Calculated properties

Q: What does PET-OMat-S (machine-learned potential) give for La2Ru5Si4 (Fmmm)?
A: The ΔHf is -0.74 eV per atom.

Task: estimate the MS1 result for a La substitutional on Sr in SrCa2Ga2 (P4/mbm) (sublattice concentration 1/6) (remark: doubtful: it includes the strain energy of another functional's geometry).
Answer: ΔE_sub -0.07 eV

Q: What does r²SCAN-L give for a neutral vacancy on the Au sublattice in AuAl7 (Fm-3m) (supercell of 64 atoms)?
A: The mean density of states in a window of roughly ±0.4 eV centred on EF is 0.365 states/eV per atom.

Task: estimate the optB86b-vdW result for CaGe2O5 (Pbam) (remark: doubtful: it includes the strain energy of another functional's geometry).
Answer: ΔHf -2.27 eV per atom

Task: estimate the MACE-MPA-0 (machine-learned potential) result for InGeGaTe3 (11-20) (P3m1) (4.2 Å thick film).
Answer: surface energy per unit area 0.09 J m-2

Task: estimate the vdW-DF-C09 result for Hf2TaSe6 (R-3) (remark: doubtful: it includes the strain energy of another functional's geometry).
Answer: ΔHf -1.16 eV per atom

Task: estimate the PET-MAD-S 1.6 (machine-learned potential) result for Fr2TaOCl5 (I4mm) (remark: without LO-TO splitting).
Answer: ω_max(Γ) 916 cm^-1

Task: estimate the r²SCAN result for a P substitutional on N (site 4 of 4) in TaNb2N3 (P-3m1) (sublattice concentration 1/24).
Answer: unit cell dimension a 2.983 Å, cell length c 16.90 Å, average nearest-neighbor distance at the 6-coordinate dopant site 2.332 Å and atomic volume change ΔΩ/Ω0 2.056 %

Task: estimate the r²SCAN+rVV10 result for a W substitutional on Y in hexagonal yttrium sesquioxide (P-3m1) (sublattice concentration 1/18).
Answer: ΔE_sub 7.33 eV

Task: estimate the PBE0 result for a Cr substitutional on Bi (site 1 of 2) in β-bismuth orthotantalate (sublattice concentration 1/4) (remark: doubtful: differences from other cells or methods may come from unequal k-meshes, smearings or other settings).
Answer: largest on-site spin moment 2.623 Bohr magnetons

Q: What does TM give for HfZrN2O (1 0 0) (I4mm) (8.0 Å thick film)?
A: The E_vac − E_VBM is 4.78 eV.

Task: estimate the GAM result for LaIrAs2 (11-20) (R-3m) (8.1 Å thick film) (remark: doubtful).
Answer: mean density of states in a window of roughly ±0.2 eV centred on EF 0.521 states/eV per atom

Task: estimate the HSE06 result for a neutral vacancy on the Sr sublattice (9-fold site) in Sr2Ir2InSi (P4mm) (supercell of 24 atoms).
Answer: mean density of states in a window of roughly ±0.4 eV centred on EF 0.322 states/eV per atom

Task: estimate the r²SCAN+D3(BJ) result for a Ga substitutional on As in ZrPt5As (P4/mmm) (sublattice concentration 1/4).
Answer: ΔE_sub -1.41 eV

Task: estimate the HSE06 result for BaPdGe3 (1 0 0) (I4mm) (9.1 Å thick film) (remark: doubtful).
Answer: mean density of states in a window of roughly ±0.2 eV centred on EF 0.318 states/eV per atom

Task: estimate the r²SCAN result for P substituting for Si (site 7 of 7) in SiC (Cm) (7.14% P).
Answer: mean density of states in a window of roughly ±0.4 eV centred on EF 0.106 states/eV per atom

Q: What does r²SCAN give for ScHfTaO6 (1 0 0) (P4_2nm) (9.6 Å thick film)?
A: The CBM depth below vacuum is 3.93 eV.

Task: estimate the LDA result for Ba2Ti5O9 (P4/mmm).
Answer: mean density of states in a window of roughly ±0.4 eV centred on EF 0.357 states/eV per atom

Q: What does r²SCAN give for the (001) surface of Pt7Ag5 (C2/m) (6.9 Å film)?
A: The work function is 5.41 eV.

Q: What does PBEsol give for ZrMoN2 (10-10) (P31m) (10.6 Å thick film)?
A: The work function is 3.54 eV.

Task: estimate the PBEsol result for a Lu substitutional on Ca in K2NiF4-type calcium orthosilicate (sublattice concentration 1/10).
Answer: calculated widest band gap in the vicinity of the Fermi level 4.036 eV and calculated electronic gap between occupied and empty levels 0.000 eV

Q: What does PBEsol give for neutral In on the Ga site in La3In3Ga (P-1) (28-atom supercell, referenced to the pure elements)?
A: The formation energy E_f is 0.26 eV.

Q: What does HSE06 give for Ta4Mo3 (R-3m)?
A: The calculated bandgap energy is 0.00 eV.

Task: estimate the PBEsol result for BaYPd2Ga2 (P-3m1).
Answer: ΔHf -0.76 eV per atom